DD-RSH-CAM run on 8H-ZnS finished: calculated direct gap Eg,dir = 4.098 eV; vs expt.: band gap 3.83 eV (8H)